| crystal | case | functional | remark | result |
|---|---|---|---|---|
| zircon-type ZrSiO4 | As dopant on an O site | HSE | the host's gap may be too narrow; not checked against measurements | charge-state transition level (+/3+) referenced to the VBM 2.79 eV; charge-state transition level (+/3+) under the CBM 3.66 eV; charge-state transition level (0/+) referenced to the VBM 3.36 eV; charge-state transition level (0/+) under the CBM 3.09 eV; charge-state transition level (−/0) referenced to the VBM 4.16 eV; charge-state transition level (−/0) under the CBM 2.29 eV |
| clean Si(001)-(2×1) surface, ε_xx = ε_yy = +1.5% | reaction As (adatom) + Si (top layer) → As (top layer) + Si (adatom) (an adatom's exchange into the top layer), 2.44 nm² cell | transition-state theory on r2SCAN+rVV10 | not checked against measurements; a bare dimer is flat rather than buckled in some state; a structure isn't fully relaxed; on this stretched face a flat dimer may be lower; the path was followed in a higher electronic state | log10 k (k in s⁻¹) at 400 °C 4.4; log10 k (k in s⁻¹) at 600 °C 6.4; log10 k (k in s⁻¹) at 800 °C 7.6; log10 k (k in s⁻¹) at 1000 °C 8.5 |